HISS + one-dimensional multiphonon theory with HSE06 coupling run on zinc blende SiC, vacant C site, net magnetization 0 μB (q = +2), 1 μB (q = +1) (remark: the carrier changes its orbital on the way; from an extrapolated curve; other routes probably dominate; such values missed their lab check badly, and real capture can be far faster) finished: direct multiphonon capture cross-section at 300 K (electron capture at charge +2) = 2.2e-18 cm²